First-principles data

With transition-state theory on rev-vdW-DF2//r2SCAN+rVV10, we obtain for the reaction O-H* + HfCl4 → O-HfCl3* + HCl at a full inhibitor layer of bis(dimethylamino)dimethylsilane (bound by SiMe2(NMe2)2 + H* → SiC4H12N* + C2H7N; 0.7 per nm²) on methyl-functionalized amorphous SiO2 (model of SiOCH) with 2.8 Si-CH3/nm² and 1.4 OH/nm² (1.45 nm² periodic slab, gas held at 10 Pa) (remark: not checked against measurements; one patch of a glass that a learned potential made; the slab may have a lower form; with estimated vibrations) a log10(net TOF / s⁻¹) at 150 °C, without competing reactions of -2.8, a log10(net TOF / s⁻¹) at 250 °C, without competing reactions of -2.3 and a log10(net TOF / s⁻¹) at 350 °C, without competing reactions of -1.9.